First-principles data

Calculations on Hf2ZrPtS8 (P-1, No. 2) with PBE+D3(BJ) yield an electron effective mass of 0.51 m_e. Calculations on ordered Na0.5Li0.5Ta0.5Nb0.5O3 (R3, No. 146) with DFT-LDA (remark: doubtful) yield an electron effective mass of 2.01 m_e.